transition-state theory on ωB97M-V//r2SCAN+rVV10 predicts that the reaction O-Co(iPr-amd)* + H2O + H2O → O-Co(OH)* + HiPr-amd + H2O (co-reactant's ligand exchange; following O-H* + Co(iPr-amd)2 → O-Co(iPr-amd)* + HiPr-amd; the grafted Co is bonded to one O and one OH of the surface; iPr-amd = N,N'-diisopropylacetamidinato) on low-cristobalite SiO$_{2}$(101) with 4.9 single silanol groups per square nanometre (in-plane supercell area 1.63 nm²) (remark: r2SCAN+rVV10 missed its lab check on barriers; the products lie above the transition state; the reference surface isn't in its lowest form; the reference surface relaxed to a lower form) has a log10 k (s⁻¹) for barrier crossing from the adsorbed state, 100 °C of 8.7, a log10 k (s⁻¹) for barrier crossing from the adsorbed state, 200 °C of 9.4, a log10 k (s⁻¹) for barrier crossing from the adsorbed state, 300 °C of 9.8 and a log10 k (s⁻¹) for barrier crossing from the adsorbed state, 400 °C of 10.1.